Computed values

r2SCAN meta-GGA predicts that Si3C (space group Imm2) has a mass per unit volume of 2.670 g/cm3, a ⟨dNN⟩ of 2.001 Å, a lattice constant a of 3.414 Å, a b of 11.51 Å, a c lattice constant of 6.093 Å and a mean bond length between the Si site and its 4 nearest neighbours of 2.214 Å.